Relaxed structures from a DFT study of these cases:
- Fe on Ga's site with added H near the interface of Si3N4 on the polar faces of GaN
- Fe on Ga's site near the interface of Si3N4 on the polar faces of GaN

They can include metastable forms and reference structures, such as a clean host or a free molecule. Learned potentials proposed many of the starting structures, and made any amorphous part.

A periodic cell (FeGa74H22N146Si50, charge +2), relaxed in r2SCAN:
293
Lattice="11.4786 0 0 -0.4415 11.4701 0 -0.2932 -0.2245 23.9293" pbc="T T T"
H 7.231 10.303 0.023
N 10.157 1.222 0.446
N 0.027 6.617 0.542
N 9.179 4.389 0.682
N 6.989 1.952 0.807
N 3.836 2.701 0.841
N 0.76 3.551 0.836
N 6.124 4.966 0.763
N 2.163 8.847 0.827
N 10.532 9.623 0.783
N 4.299 11.082 0.786
N 1.681 0.421 0.867
N 3.052 5.76 0.886
N 8.293 7.34 0.923
N 5.255 8.068 0.889
N 7.412 10.395 1.012
Ga 8.735 2.483 1.246
Ga 10.123 7.823 1.331
Ga 9.225 10.962 1.308
Ga 0.392 1.67 1.357
Ga 5.687 3.158 1.405
Ga 10.943 4.856 1.407
Ga 7.839 5.54 1.447
Ga 4.757 6.251 1.406
Ga 1.774 7.022 1.35
Ga 0.833 10.165 1.38
Ga 6.523 0.26 1.452
Ga 3.375 0.89 1.456
Ga 2.575 4.06 1.464
Ga 6.99 8.606 1.546
Ga 3.912 9.329 1.488
N 0.349 1.718 3.346
N 8.793 2.477 3.276
N 10.961 4.801 3.327
N 1.695 7.072 3.34
N 10.095 7.818 3.303
N 9.214 10.917 3.301
N 6.528 0.175 3.413
N 3.466 0.926 3.416
N 5.645 3.235 3.371
N 2.566 3.982 3.408
N 7.864 5.516 3.367
N 4.809 6.299 3.379
N 3.901 9.349 3.415
N 0.804 10.101 3.368
N 6.989 8.601 3.455
Ga 10.515 9.617 3.947
Ga 1.674 0.43 3.978
Ga 10.085 1.213 3.994
Ga 7.007 1.976 3.957
Ga 3.895 2.713 4.028
Ga 0.799 3.488 3.989
Ga 9.204 4.243 3.97
Ga 6.091 5.004 4.008
Ga 3.022 5.786 3.972
Ga -0.05 6.566 3.976
Ga 8.325 7.303 3.977
Ga 5.22 8.066 4.049
Ga 2.118 8.84 4.005
Ga 7.452 10.408 4.003
Ga 4.34 11.139 4.059
N 7.003 1.962 5.937
N 0.811 3.478 5.949
N 9.21 4.244 5.927
N 3.018 5.783 5.943
N -0.053 6.529 5.918
N 8.3 7.299 5.913
N 10.51 9.591 5.94
N 1.675 0.419 5.984
N 10.093 1.185 5.982
N 3.889 2.712 5.985
N 6.095 5.001 5.953
N 5.214 8.078 5.99
N 2.12 8.851 5.977
N 7.465 10.391 5.979
N 4.342 11.138 6.014
Ga 7.863 5.511 6.542
Ga 10.073 7.778 6.48
Ga 0.783 10.108 6.546
Ga 6.563 0.188 6.604
Ga 3.441 0.939 6.625
Ga 0.379 1.716 6.628
Ga 8.756 2.468 6.584
Ga 5.663 3.215 6.587
Ga 2.574 4.003 6.595
Ga 10.976 4.749 6.572
Ga 4.779 6.277 6.59
Ga 1.705 7.053 6.573
Ga 6.995 8.596 6.56
Ga 3.889 9.353 6.61
Ga 9.228 10.871 6.603
N 10.032 7.629 8.4
N 8.752 2.487 8.541
N 5.656 3.205 8.543
N 10.991 4.746 8.53
N 7.845 5.515 8.482
N 4.785 6.279 8.542
N 1.708 7.08 8.525
N 6.992 8.613 8.511
N 6.578 0.165 8.575
N 3.433 0.938 8.592
N 0.398 1.746 8.607
N 2.581 4.013 8.56
N 3.868 9.351 8.558
N 0.733 10.11 8.645
H 10.279 8.579 8.705
N 9.308 10.899 8.656
Ga 9.196 4.294 9.123
Ga -0.038 6.527 9.122
Ga 8.267 7.288 9.101
Ga 5.227 8.069 9.139
Ga 10.097 1.287 9.23
Ga 6.992 1.966 9.198
Ga 3.897 2.746 9.226
Ga 6.109 4.987 9.157
Ga 3.022 5.789 9.199
Ga 7.462 10.355 9.217
Ga 4.329 11.127 9.192
Ga 0.842 3.525 9.253
Ga 2.157 8.802 9.264
Ga 1.711 0.533 9.36
Fe 10.753 10.219 9.542
N 9.201 4.369 11.045
N -0.051 6.656 11.033
N 8.348 7.396 11.007
N 6.146 4.996 11.108
N 3.009 5.818 11.142
N 5.253 8.057 11.072
N 4.284 11.103 11.125
N 10.064 1.296 11.165
N 6.996 1.974 11.162
N 3.903 2.772 11.179
N 2.154 8.852 11.198
N 7.448 10.409 11.172
N 1.741 0.466 11.321
N 0.832 3.549 11.252
N 10.578 9.831 11.301
Ga 6.481 0.173 11.726
Ga 8.761 2.61 11.714
Ga 10.959 4.888 11.662
Ga 7.873 5.642 11.719
Ga 4.803 6.26 11.711
Ga 10.095 7.909 11.673
Ga 7.004 8.597 11.705
Ga 5.675 3.234 11.79
Ga 1.68 7.059 11.824
Ga 3.958 9.292 11.771
Ga 3.526 0.995 11.899
Ga 0.35 1.752 11.899
Ga 2.611 4.07 11.936
Ga 9.082 11.097 11.948
Ga 1.019 10.152 12.094
H 0.199 1.517 13.424
H 3.795 1.141 13.474
N 6.116 0.008 13.552
N 8.941 2.983 13.56
N 10.798 5.231 13.584
N 8.098 5.813 13.627
N 5.024 6.113 13.602
N 10.011 7.863 13.577
N 6.989 8.305 13.586
N 1.41 7.147 13.734
N 4.071 8.693 13.746
N 2.963 4.289 13.803
N 9.04 0.01 13.942
N 5.59 3.147 13.869
H -0.009 4.569 14.012
N 1.589 9.832 13.977
H 6.562 3.394 14.094
Si 9.155 4.604 14.093
Si 8.414 7.459 14.138
H 4.277 9.626 14.139
Si 5.509 7.619 14.201
Si -0.212 6.869 14.256
Si 4.571 4.66 14.365
H 0.451 2.676 14.455
Si 2.403 8.338 14.492
H 9.341 10.991 14.503
Si 5.602 1.339 14.582
Si 6.967 11.186 14.63
Si 8.835 1.748 14.727
N 0.553 3.425 15.144
N 7.263 1.385 15.285
Si 2.179 3.92 15.272
Si 0.899 10.612 15.27
N 1.523 0.818 15.504
N 10.673 10.654 15.679
N 3.37 2.749 15.848
N 9.21 4.349 15.754
N 8.487 7.887 15.841
N 4.661 0.464 15.903
N 10.105 1.853 15.91
N 5.707 7.656 15.907
N 6.596 10.181 15.929
N -0.382 6.812 16.003
N 4.719 4.839 16.093
Si 10.621 3.477 16.176
N 2.816 8.046 16.171
Si -0.101 0.815 16.291
Si 3.025 1.185 16.28
H 9.048 5.129 16.379
N 1.961 5.27 16.396
Si 7.051 8.597 16.445
Si 9.811 7.598 16.899
Si 4.389 7.93 16.908
N 1.292 10.029 16.897
Si 5.278 10.871 16.925
Si 4.545 3.346 16.985
H 6.437 2.071 17.078
Si 0.505 5.766 17.15
Si 3.454 5.4 17.208
Si -0.362 10.204 17.305
N 4.252 9.582 17.528
N 11.083 4.221 17.614
Si 2.516 9.171 17.611
N 5.695 2.357 17.722
H 6.816 6.043 17.833
N 2.595 1.355 17.925
N 10.306 8.921 17.945
N -0.14 0.322 18.006
N 9.402 6.44 18.082
N 4.072 6.702 18.105
N 6.857 0.121 18.176
N 3.497 4.003 18.198
N 7.094 8.768 18.154
H 2.054 0.611 18.34
N 0.608 6.755 18.585
H 8.736 2.145 18.682
Si 7.932 5.989 18.791
Si 2.675 2.729 18.939
Si 7.377 10.362 18.887
N 9.652 2.208 19.121
Si 10.069 3.887 19.054
Si 5.912 1.27 19.158
N 8.363 4.427 19.336
N 2.113 8.849 19.338
Si 10.365 0.686 19.423
Si 10.571 6.514 19.371
N 8.983 10.674 19.506
Si 6.508 8.124 19.721
Si 10.112 9.299 19.65
Si 4.283 6.276 19.831
Si 1.61 7.267 19.943
N 4.982 -0.076 19.956
N 1.304 3.023 19.969
N 3.824 2.291 20.114
N 10.94 4.981 20.076
N 5.431 4.899 20.169
N 7.505 6.858 20.246
N 2.569 5.858 20.272
N 9.898 7.769 20.32
N 4.901 7.92 20.276
N 6.646 9.751 20.322
N 6.406 2.472 20.367
Si 7.121 4.037 20.435
N 2.147 0.314 20.505
Si 1.136 4.65 20.615
N -0.025 9.882 20.605
Si 1.721 10.06 20.588
Si 3.78 0.733 20.797
Si 4.899 3.363 20.756
Si 4.785 9.728 20.809
N 10.992 0.929 21.137
Si 1.133 1.59 21.054
H -0.385 10.694 21.124
Si 8.694 7.365 21.476
H 0.165 8.23 21.527
N 0.7 7.361 21.56
N 3.139 9.867 21.683
Si 7.263 10.088 21.922
N 8.365 0.279 22.149
N 7.362 4.296 22.174
N 0.78 4.821 22.326
N 8.207 8.738 22.33
N 4.513 3.629 22.414
N 9.547 6.016 22.362
N 5.533 10.138 22.412
H 7.563 0.82 22.497
N 4.08 0.93 22.475
Si 9.804 1.251 22.495
N 1.676 2.287 22.542
N 10.123 3.025 22.519
H 5.492 6.115 22.57
Si -0.165 6.227 22.644
Si 8.968 4.385 22.834
Si 5.784 4.715 22.94
Si 3.428 2.395 23.046
Si 0.381 3.34 23.04
Si 4.052 10.818 22.961
H 1.929 8.629 23.734
H 10.166 9.385 23.691
H 7.942 7.27 23.841
H 4.998 7.901 23.798

A periodic cell (FeGa74H22N146Si50, charge +2), relaxed in r2SCAN:
293
Lattice="11.4786 0 0 -0.4415 11.4701 0 -0.2932 -0.2245 23.9293" pbc="T T T"
H 7.198 10.338 0.017
N 10.157 1.231 0.443
N 0.028 6.621 0.553
N 9.18 4.393 0.68
N 1.683 0.433 0.849
N 6.988 1.964 0.814
N 3.835 2.709 0.841
N 0.762 3.554 0.835
N 6.123 4.976 0.758
N 2.166 8.854 0.813
N 10.53 9.627 0.795
N 4.298 11.091 0.787
N 3.059 5.764 0.867
N 8.299 7.349 0.941
N 5.25 8.075 0.881
N 7.404 10.411 1.004
Ga 8.736 2.491 1.237
Ga 1.792 7.025 1.329
Ga 10.132 7.825 1.337
Ga 9.216 10.979 1.283
Ga 6.515 0.276 1.45
Ga 3.372 0.901 1.449
Ga 0.396 1.674 1.351
Ga 5.682 3.171 1.399
Ga 10.945 4.854 1.394
Ga 7.836 5.54 1.432
Ga 4.753 6.256 1.399
Ga 0.844 10.179 1.354
Ga 2.578 4.074 1.457
Ga 6.98 8.623 1.52
Ga 3.91 9.339 1.483
N 0.35 1.726 3.346
N 8.792 2.493 3.275
N 10.962 4.8 3.321
N 1.714 7.09 3.331
N 0.819 10.119 3.348
N 9.203 10.942 3.283
N 6.525 0.192 3.411
N 3.466 0.941 3.412
N 5.644 3.25 3.37
N 2.565 3.995 3.409
N 7.86 5.517 3.359
N 4.817 6.312 3.38
N 10.095 7.83 3.357
N 6.974 8.621 3.438
N 3.897 9.363 3.412
Ga -0.004 6.543 3.926
Ga 8.27 7.305 3.922
Ga 10.529 9.685 3.889
Ga 1.681 0.446 3.98
Ga 10.084 1.234 3.989
Ga 7.005 1.992 3.952
Ga 3.895 2.726 4.025
Ga 0.805 3.49 3.992
Ga 9.205 4.252 3.969
Ga 6.087 5.012 4.011
Ga 3.033 5.795 3.967
Ga 5.209 8.08 4.046
Ga 2.118 8.859 4.009
Ga 7.446 10.426 3.993
Ga 4.337 11.155 4.055
N 7.006 1.981 5.934
N 9.214 4.264 5.93
N 3.019 5.8 5.942
N -0.034 6.536 5.915
N 8.283 7.317 5.906
N 10.521 9.632 5.911
N 1.675 0.434 5.98
N 10.093 1.198 5.977
N 3.894 2.733 5.983
N 0.807 3.498 5.956
N 6.108 5.023 5.96
Ga 10.079 7.8 6.01
N 5.215 8.095 5.989
N 2.114 8.874 5.978
N 7.46 10.406 5.965
N 4.342 11.155 6.006
Ga 6.558 0.209 6.599
Ga 3.443 0.958 6.624
Ga 0.38 1.727 6.632
Ga 8.758 2.48 6.586
Ga 5.667 3.234 6.591
Ga 2.576 4.018 6.599
Ga 10.974 4.76 6.589
Ga 7.872 5.522 6.558
Ga 4.782 6.294 6.595
Ga 1.728 7.08 6.588
Ga 6.981 8.63 6.57
Ga 3.888 9.373 6.612
Ga 0.795 10.134 6.608
Ga 9.213 10.892 6.604
H 10.257 8.41 7.845
N 8.769 2.495 8.542
N 5.673 3.24 8.544
N 10.99 4.827 8.539
N 7.899 5.589 8.494
N 4.793 6.295 8.543
N 1.72 7.1 8.53
N 6.991 8.638 8.513
N 6.572 0.191 8.565
N 3.44 0.959 8.583
N 0.394 1.751 8.607
N 2.58 4.026 8.559
N 3.865 9.368 8.554
N 9.299 10.862 8.635
N 0.712 10.146 8.661
N 10.148 8.068 8.803
Ga 9.21 4.311 9.141
Ga 5.216 8.087 9.149
Ga 10.107 1.262 9.228
Ga 6.997 1.985 9.202
Ga 3.902 2.757 9.227
Ga 6.131 5.022 9.165
Ga 3.027 5.799 9.208
Ga -0.006 6.596 9.179
Ga 8.286 7.37 9.152
Ga 7.44 10.387 9.224
Ga 4.324 11.145 9.192
Ga 1.706 0.486 9.32
Ga 0.842 3.537 9.259
Ga 2.133 8.848 9.26
Fe 10.573 9.801 9.414
N 8.342 7.382 11.044
N 9.203 4.354 11.056
N 6.148 4.992 11.11
N 3.01 5.811 11.146
N -0.048 6.634 11.075
N 5.25 8.056 11.076
N 4.28 11.101 11.12
N 10.065 1.26 11.152
N 6.997 1.97 11.161
N 3.901 2.765 11.174
N 0.832 3.535 11.249
N 2.154 8.838 11.195
N 7.431 10.403 11.172
N 1.72 0.44 11.278
N 10.556 9.761 11.282
Ga 6.472 0.172 11.734
Ga 8.77 2.585 11.715
Ga 10.964 4.867 11.684
Ga 7.87 5.626 11.738
Ga 4.803 6.258 11.718
Ga 10.093 7.886 11.73
Ga 6.996 8.595 11.726
Ga 5.67 3.225 11.792
Ga 1.689 7.051 11.845
Ga 3.948 9.292 11.777
Ga 3.498 0.979 11.885
Ga 0.355 1.725 11.882
Ga 2.612 4.06 11.941
Ga 9.097 11.046 11.921
Ga 0.985 10.127 12.057
H 0.211 1.501 13.409
H 3.719 1.113 13.454
N 6.109 0.011 13.559
N 8.951 2.965 13.559
N 10.798 5.215 13.6
N 8.095 5.794 13.641
N 5.024 6.107 13.605
N 10.008 7.847 13.619
N 6.988 8.293 13.6
N 1.409 7.136 13.749
N 4.068 8.689 13.75
N 2.959 4.285 13.804
N 9.04 -0.008 13.934
N 5.587 3.136 13.871
H -0.011 4.551 14.031
N 1.575 9.822 13.963
H 6.559 3.388 14.092
Si 9.156 4.586 14.102
H 4.273 9.622 14.145
Si 8.408 7.439 14.16
Si 5.503 7.613 14.21
Si -0.21 6.851 14.278
Si 4.564 4.654 14.369
H 0.456 2.66 14.465
Si 2.396 8.337 14.498
H 9.338 10.972 14.498
Si 5.619 1.338 14.605
Si 6.968 11.174 14.63
Si 8.847 1.729 14.725
N 0.556 3.411 15.15
N 7.275 1.374 15.291
Si 2.181 3.91 15.275
Si 0.898 10.604 15.262
N 1.525 0.81 15.505
N 10.673 10.646 15.679
N 3.377 2.74 15.847
N 9.208 4.329 15.763
N 4.666 0.461 15.908
N 10.11 1.84 15.911
N 5.701 7.649 15.914
N 8.479 7.87 15.858
N 6.595 10.173 15.932
N -0.384 6.797 16.018
N 4.717 4.834 16.094
Si 10.624 3.463 16.185
N 2.813 8.043 16.175
Si -0.096 0.805 16.292
Si 3.026 1.179 16.283
H 9.042 5.11 16.385
N 1.959 5.261 16.398
Si 7.046 8.589 16.454
Si 9.809 7.587 16.909
Si 4.383 7.927 16.914
N 1.292 10.024 16.894
Si 5.278 10.864 16.931
Si 4.545 3.341 16.99
H 6.44 2.071 17.085
Si 3.452 5.394 17.21
Si 0.507 5.754 17.161
Si -0.362 10.194 17.304
N 4.252 9.577 17.535
N 11.084 4.211 17.621
Si 2.515 9.169 17.613
N 5.7 2.36 17.729
H 6.813 6.041 17.843
N 2.595 1.35 17.927
N 10.307 8.914 17.948
N -0.139 0.313 18.007
N 9.4 6.431 18.091
N 4.068 6.697 18.109
N 6.859 0.116 18.18
N 3.498 4 18.201
N 7.091 8.763 18.162
H 2.057 0.605 18.344
N 0.608 6.748 18.594
H 8.74 2.138 18.672
Si 7.929 5.986 18.8
Si 2.674 2.727 18.939
Si 7.377 10.357 18.891
N 9.649 2.202 19.122
Si 10.067 3.882 19.06
Si 5.916 1.268 19.161
N 8.36 4.421 19.34
N 2.112 8.848 19.342
Si 10.365 0.68 19.421
Si 10.569 6.508 19.378
N 8.984 10.668 19.51
Si 6.505 8.118 19.727
Si 10.115 9.292 19.654
Si 4.28 6.272 19.834
Si 1.61 7.265 19.947
N 4.983 -0.077 19.961
N 1.302 3.023 19.969
N 3.819 2.29 20.119
N 10.933 4.975 20.085
N 5.431 4.895 20.175
N 2.568 5.856 20.278
N 7.501 6.854 20.255
N 9.901 7.766 20.326
N 4.898 7.918 20.281
N 6.646 9.746 20.328
N 6.405 2.465 20.378
Si 7.117 4.031 20.436
N 2.147 0.313 20.509
Si 1.132 4.65 20.615
N -0.024 9.882 20.611
Si 1.72 10.059 20.592
Si 3.78 0.732 20.798
Si 4.898 3.359 20.757
Si 4.784 9.726 20.811
N 10.993 0.931 21.136
Si 1.135 1.591 21.053
H -0.384 10.696 21.126
Si 8.694 7.367 21.475
H 0.167 8.23 21.53
N 0.707 7.365 21.572
N 3.139 9.867 21.688
Si 7.265 10.084 21.925
N 8.367 0.278 22.148
N 7.362 4.297 22.177
N 0.778 4.824 22.33
N 8.209 8.736 22.342
N 4.513 3.632 22.416
N 9.546 6.021 22.372
N 5.535 10.138 22.418
H 7.558 0.828 22.461
N 4.08 0.934 22.478
Si 9.805 1.255 22.483
N 1.676 2.291 22.541
N 10.121 3.028 22.52
H 5.493 6.123 22.567
Si -0.164 6.231 22.64
Si 8.968 4.388 22.827
Si 5.781 4.721 22.93
Si 3.427 2.4 23.043
Si 0.383 3.343 23.036
Si 4.052 10.822 22.959
H 1.94 8.635 23.72
H 10.153 9.369 23.701
H 4.983 7.906 23.79
H 7.968 7.285 23.856

A periodic cell (FeGa74H22N146Si50, charge +2), relaxed in r2SCAN:
293
Lattice="11.4786 0 0 -0.4415 11.4701 0 -0.2932 -0.2245 23.9293" pbc="T T T"
H 7.155 10.285 0.017
N 10.148 1.232 0.452
N 0.025 6.63 0.544
N 9.17 4.405 0.681
N 6.972 1.962 0.797
N 3.834 2.716 0.832
N 0.749 3.564 0.85
N 6.122 4.981 0.763
N 2.163 8.851 0.815
N 10.525 9.625 0.751
N 4.295 11.086 0.781
N 1.669 0.44 0.945
N 3.051 5.784 0.863
N 8.29 7.353 0.926
N 5.253 8.079 0.897
N 7.388 10.395 0.996
Ga 8.714 2.508 1.212
Ga 10.12 7.832 1.328
Ga 0.825 10.155 1.346
Ga 9.204 10.954 1.255
Ga 6.516 0.271 1.444
Ga 3.393 0.908 1.434
Ga 0.375 1.691 1.356
Ga 5.68 3.177 1.398
Ga 2.587 4.089 1.436
Ga 10.931 4.89 1.392
Ga 4.748 6.262 1.404
Ga 1.773 7.028 1.357
Ga 7.832 5.559 1.452
Ga 3.907 9.336 1.488
Ga 6.986 8.609 1.557
N 8.76 2.52 3.243
N 10.941 4.855 3.319
N 10.089 7.843 3.303
N 0.802 10.081 3.333
N 9.196 10.907 3.253
N 6.529 0.192 3.407
N 3.498 0.947 3.393
N 0.337 1.745 3.44
N 5.639 3.262 3.369
N 2.584 4.007 3.385
N 7.864 5.548 3.382
N 4.809 6.315 3.384
N 1.683 7.079 3.357
N 3.896 9.36 3.416
N 6.99 8.604 3.468
Ga 1.727 0.389 3.861
Ga 9.988 1.206 3.887
Ga 0.809 3.598 3.91
Ga 10.514 9.637 3.939
Ga 6.986 1.997 3.952
Ga 3.895 2.733 4.025
Ga 9.195 4.269 3.971
Ga 6.092 5.028 4.017
Ga 3.027 5.809 3.975
Ga -0.066 6.614 4.011
Ga 8.339 7.329 4.011
Ga 2.116 8.845 4.019
Ga 7.439 10.412 3.997
Ga 5.216 8.077 4.055
Ga 4.347 11.147 4.059
N 1.696 0.421 5.914
N 10.021 1.191 5.896
Ga 0.343 1.727 5.896
N 6.994 1.981 5.932
N 0.806 3.55 5.903
N 9.21 4.262 5.931
N 3.011 5.795 5.949
N 10.518 9.644 5.91
N 3.884 2.732 5.984
N 6.107 5.024 5.965
N -0.08 6.582 5.975
N 8.339 7.34 5.968
N 5.211 8.091 5.995
N 2.11 8.876 5.984
N 7.45 10.405 5.966
N 4.332 11.155 6.009
Ga 6.553 0.203 6.599
Ga 3.437 0.958 6.627
Ga 8.742 2.491 6.583
Ga 5.662 3.237 6.595
Ga 2.575 4.017 6.607
Ga 10.961 4.787 6.596
Ga 7.875 5.543 6.561
Ga 4.777 6.291 6.599
Ga 1.708 7.075 6.595
Ga 10.095 7.885 6.582
Ga 6.987 8.614 6.574
Ga 3.882 9.366 6.616
Ga 0.778 10.138 6.602
Ga 9.213 10.883 6.592
H 0.612 1.703 7.875
N 8.773 2.464 8.537
N 5.661 3.219 8.548
N 10.993 4.793 8.549
N 7.894 5.557 8.5
N 4.79 6.276 8.546
N 1.718 7.074 8.537
N 6.984 8.616 8.519
N 6.564 0.177 8.565
N 3.418 0.932 8.591
N 2.57 4.003 8.567
N 10.128 7.993 8.583
N 3.864 9.351 8.558
N 0.713 10.119 8.638
N 9.288 10.837 8.601
N 0.419 1.724 8.869
Ga 9.209 4.287 9.144
Ga 8.311 7.351 9.132
Ga 5.217 8.069 9.15
Ga 6.989 1.968 9.202
Ga 3.892 2.732 9.239
Ga 6.128 5.005 9.167
Ga 3.025 5.788 9.21
Ga -0.04 6.601 9.157
Ga 7.436 10.364 9.21
Ga 4.324 11.125 9.194
Ga 10.063 1.204 9.253
Ga 0.853 3.579 9.336
Ga 2.128 8.822 9.252
Fe 10.541 9.661 9.286
Ga 1.747 0.385 9.418
N 8.338 7.361 11.032
N 9.2 4.328 11.059
N 6.142 4.971 11.112
N 3.009 5.786 11.149
N -0.054 6.615 11.061
N 5.244 8.036 11.077
N 4.275 11.084 11.124
N 10.058 1.232 11.168
N 6.994 1.952 11.16
N 3.891 2.739 11.187
N 2.153 8.814 11.191
N 10.549 9.719 11.195
N 7.424 10.382 11.16
N 1.724 0.403 11.349
N 0.828 3.527 11.3
Ga 6.474 0.15 11.732
Ga 8.764 2.563 11.726
Ga 10.951 4.862 11.696
Ga 7.867 5.609 11.732
Ga 4.8 6.24 11.72
Ga 10.087 7.87 11.709
Ga 6.992 8.572 11.714
Ga 5.667 3.207 11.796
Ga 1.683 7.029 11.836
Ga 3.942 9.271 11.776
Ga 3.508 0.954 11.92
Ga 0.345 1.704 11.908
Ga 9.104 10.996 11.891
Ga 2.615 4.046 11.963
Ga 0.96 10.073 12.055
H 0.181 1.488 13.432
H 3.756 1.11 13.485
N 6.111 -0.01 13.556
N 8.946 2.955 13.564
N 10.79 5.208 13.607
N 8.093 5.785 13.637
N 5.025 6.094 13.607
N 10.006 7.842 13.605
N 6.986 8.283 13.594
N 1.407 7.116 13.743
N 4.063 8.674 13.749
N 2.965 4.275 13.815
N 9.039 -0.026 13.929
N 5.59 3.125 13.873
H -0.015 4.547 14.035
N 1.563 9.797 13.965
H 6.563 3.373 14.093
Si 9.148 4.577 14.107
H 4.267 9.608 14.143
Si 8.408 7.433 14.151
Si 5.503 7.602 14.207
Si -0.215 6.846 14.273
Si 4.57 4.643 14.375
H 0.454 2.655 14.465
Si 2.391 8.318 14.497
H 9.338 10.954 14.492
Si 5.615 1.32 14.599
Si 6.97 11.157 14.626
Si 8.846 1.71 14.723
N 0.555 3.404 15.153
N 7.273 1.357 15.286
Si 2.182 3.9 15.283
Si 0.898 10.591 15.262
N 1.53 0.798 15.504
N 10.674 10.638 15.679
N 9.203 4.322 15.767
N 4.665 0.449 15.909
N 10.109 1.83 15.91
N 3.376 2.731 15.854
N 5.702 7.638 15.913
N 8.48 7.863 15.852
N 6.595 10.161 15.932
N -0.383 6.793 16.015
N 4.72 4.825 16.1
Si 10.62 3.455 16.185
N 2.812 8.032 16.175
Si -0.094 0.797 16.289
Si 3.027 1.169 16.286
H 9.045 5.106 16.388
N 1.96 5.253 16.402
Si 7.046 8.578 16.452
Si 9.809 7.582 16.906
Si 4.383 7.917 16.912
N 1.293 10.016 16.896
Si 5.279 10.853 16.929
Si 4.545 3.332 16.994
H 6.437 2.058 17.08
Si 3.453 5.385 17.214
Si 0.507 5.749 17.158
Si -0.36 10.188 17.304
N 4.253 9.567 17.535
N 11.083 4.205 17.621
Si 2.516 9.16 17.611
N 5.702 2.35 17.729
H 6.812 6.036 17.843
N 2.595 1.341 17.932
N 10.306 8.909 17.947
N -0.138 0.307 18.006
N 9.4 6.426 18.089
N 4.068 6.69 18.11
N 6.86 0.108 18.178
N 3.499 3.992 18.205
N 7.093 8.755 18.16
H 2.055 0.597 18.347
N 0.608 6.743 18.592
H 8.741 2.134 18.667
Si 7.929 5.982 18.799
Si 2.671 2.721 18.941
Si 7.379 10.349 18.887
N 9.648 2.197 19.122
Si 10.067 3.878 19.059
Si 5.921 1.261 19.159
N 8.36 4.417 19.341
N 2.111 8.842 19.342
Si 10.364 0.675 19.417
Si 10.569 6.504 19.375
N 8.984 10.663 19.51
Si 6.506 8.114 19.726
Si 10.114 9.287 19.652
Si 4.28 6.268 19.834
Si 1.609 7.26 19.945
N 4.982 -0.078 19.959
N 1.299 3.018 19.973
N 3.81 2.29 20.13
N 10.933 4.971 20.084
N 5.431 4.893 20.174
N 2.567 5.85 20.279
N 7.501 6.849 20.254
N 9.902 7.761 20.323
N 4.898 7.914 20.28
N 6.645 9.743 20.325
N 6.402 2.463 20.376
Si 7.115 4.029 20.435
N 2.143 0.309 20.514
Si 1.131 4.646 20.617
N -0.025 9.878 20.609
Si 1.719 10.054 20.589
Si 3.777 0.729 20.797
Si 4.897 3.358 20.755
Si 4.785 9.723 20.807
N 10.989 0.929 21.137
Si 1.131 1.588 21.055
H -0.385 10.692 21.123
Si 8.695 7.365 21.472
H 0.166 8.226 21.526
N 0.708 7.361 21.569
N 3.14 9.865 21.685
Si 7.266 10.083 21.921
N 8.366 0.279 22.152
N 7.358 4.297 22.176
N 0.776 4.82 22.332
N 8.212 8.738 22.334
N 4.513 3.633 22.415
N 9.547 6.021 22.368
N 5.535 10.137 22.414
H 7.558 0.824 22.475
N 4.073 0.929 22.479
Si 9.801 1.258 22.478
N 10.115 3.029 22.526
N 1.666 2.283 22.551
H 5.49 6.125 22.569
Si -0.163 6.231 22.64
Si 8.962 4.396 22.828
Si 5.781 4.724 22.934
Si 3.427 2.401 23.035
Si 0.374 3.343 23.043
Si 4.052 10.817 22.954
H 1.943 8.608 23.723
H 10.149 9.363 23.659
H 7.938 7.288 23.844
H 5.001 7.912 23.806
